{"formula": "additional nickel atom in the amorphous TiSi₂O₆ matrix", "case": "averaged over cells with only the lowest-energy site of each counted", "xc": "DD-PBE0 on r²SCAN geometries", "remark": "not checked against measurements; a learned potential made the glass; charge or spin leaves the guest in some cells; an electronic state is unsure", "triple donor level (2+/3+) above E_v [eV]": 0.64}
{"formula": "alpha-MoO₃", "case": "copper at an interstitial site (Cuᵢ)", "xc": "r²SCAN+rVV10 with HSE06 band edges", "remark": "a lower state may be missing; less sure for a partly filled d or f shell; the host's gap is unsure", "triple donor level (2+/3+) above E_v [eV]": 0.46, "triple donor level (2+/3+) below E_c [eV]": 2.79, "double donor level (+/2+) above E_v [eV]": 1.85, "double donor level (+/2+) below E_c [eV]": 1.40}
{"formula": "corundum (Al₂O₃)", "case": "tungsten-on-aluminum substitution (W_Al), spin magnetic moments of 0 and 1 μB in charge states -3 and -4, respectively", "xc": "HISS", "remark": "one charge is never the lowest (negative U); an unsure charge correction; a lower state was found; this method missed its lab check", "transition level (4-/3-) above E_v [eV]": 8.05, "transition level (4-/3-) below E_c [eV]": 1.39}
{"formula": "bixbyite In₂O₃", "sg": "Ia3̄", "case": "silver-on-indium substitution (Ag_In), In site with O coordination number 6 and average bond distance 2.18 Å, supercell moment 0 μB for charge +2, 1 μB for charge +1", "xc": "HSE06", "remark": "the host itself traps this carrier about as well", "double donor level (+/2+) above E_v [eV]": 0.49, "double donor level (+/2+) below E_c [eV]": 2.11}
{"formula": "zinc-blende ZnS", "sg": "F-43m", "case": "Pd on Zn's site", "xc": "G0W0@r²SCAN + r²SCAN relaxation energies", "remark": "less sure for a partly filled d or f shell; the host's gap may be too narrow; not converged with the cell's size; not checked against measurements", "double acceptor level (2-/-) above E_v [eV]": 3.42}
{"formula": "hexagonal La₂O₃", "case": "yttrium–hafnium defect pair (Y_La–Hf_La), ground-state structure at each charge state q", "xc": "DD-r²SCAN", "remark": "not checked against measurements", "acceptor level (-/0) above E_v [eV]": 5.46, "pressure coefficient of ε(0/-1) − E_V [meV/GPa]": 20, "pressure derivative of the (0/-1) level depth below the conduction-band minimum [meV/GPa]": -17}
{"formula": "rhombohedral AlF₃", "case": "sulfur-on-fluorine substitution (S_F)", "xc": "HSE06", "remark": "an unsure finite-size correction; the carriers may be the host's own; a charge may not be stable; the host's gap may be too narrow; not checked against measurements", "transition level (3+/5+) above E_v [eV]": 1.08, "transition level (3+/5+) below E_c [eV]": 9.46}
{"formula": "argutite (GeO₂)", "case": "cadmium-on-germanium substitution (Cd_Ge), spin magnetic moments of 1 and 0 μB in charge states -1 and -2, respectively", "xc": "HISS", "remark": "this method missed its lab check", "double acceptor level (2-/-) above E_v [eV]": 1.74, "double acceptor level (2-/-) below E_c [eV]": 3.30}
{"formula": "c-Si", "case": "nitrogen–tin defect pair (Nᵢ–Sn_Si), net magnetization 1 μB (q = 0), 0 μB (q = -1), metastable geometry for q = 0", "xc": "HSE06", "acceptor level (-/0) above E_v [eV]": 1.02, "acceptor level (-/0) below E_c [eV]": 0.12}
{"formula": "stibnite (Sb₂S₃)", "case": "molybdenum at an interstitial site (Moᵢ)", "xc": "r²SCAN+rVV10 with HSE06 band edges", "remark": "a lower state may be missing; less sure for a partly filled d or f shell; a charge may not be stable", "transition level (4-/3-) above E_v [eV]": 1.75, "transition level (4-/3-) below E_c [eV]": 0.08}
{"formula": "InAlP2", "sg": "P-4m2", "case": "B on P's site", "xc": "DD-RSH-CAM", "acceptor level (-/0) above E_v [eV]": 0.62, "acceptor level (-/0) below E_c [eV]": 1.76, "double acceptor level (2-/-) above E_v [eV]": 1.13, "double acceptor level (2-/-) below E_c [eV]": 1.24}
{"formula": "BN", "sg": "F4̄3m", "case": "niobium-on-boron substitution (Nb_B)", "xc": "r²SCAN with HSE06 band edges", "remark": "less sure for a partly filled d or f shell; an unsure finite-size correction; the host's gap may be too narrow", "double donor level (+/2+) above E_v [eV]": 2.09, "double donor level (+/2+) below E_c [eV]": 3.70}
{"formula": "interstitial Co atom in Si-rich hydrogenated amorphous silicon nitride (a-SiN:H) containing 13 at.% H", "case": "averaged over cells with only the lowest-energy site of each counted", "xc": "HSE06 on r²SCAN geometries", "remark": "not checked against measurements; the glass is a bond-switching model; this method may prefer other sites", "donor level (0/+) above E_v [eV]": 1.46, "acceptor level (-/0) above E_v [eV]": 1.59}
{"formula": "additional molybdenum atom in the amorphous GeSe matrix", "case": "averaged over cells with only the lowest-energy site of each counted", "xc": "r²SCAN+rVV10 on r²SCAN geometries", "remark": "not checked against measurements; a learned potential made the glass; an electronic state is unsure; inside a band", "transition level (5+/6+) above E_v [eV]": -0.55}
{"formula": "zinc-blende InSb", "case": "cadmium-on-indium substitution (Cd_In)", "xc": "DD-RSH-CAM + a hydrogenic model with r²SCAN's band mass", "remark": "an unsure finite-size correction; spin-orbit coupling matters here, and is left out; this method missed its lab check", "acceptor level (-/0) above E_v [eV]": 0.02, "acceptor level (-/0) below E_c [eV]": 0.42, "experimental value": "InSb (zincblende, F-43m): defect level above the valence band = 9.86 meV, or 0.00986 eV (for Cd, acceptor)"}
{"formula": "rhombohedral BaTiO₃", "case": "ruthenium-on-titanium substitution (Ru_Ti)", "xc": "HSE06", "remark": "less sure for a partly filled d or f shell; the host's gap is unsure", "acceptor level (-/0) above E_v [eV]": 2.45, "acceptor level (-/0) below E_c [eV]": 1.71, "double acceptor level (2-/-) above E_v [eV]": 2.84, "double acceptor level (2-/-) below E_c [eV]": 1.32}